Calculations on triclinic Co2Zr2HfSc2 (P1) with WC (remark: doubtful: it includes the strain energy of another functional's geometry) yield an E_mix (ref. Sc2Zr3Co2 and Sc2Hf3Co2, both C2/m) of 2.011 meV per atom.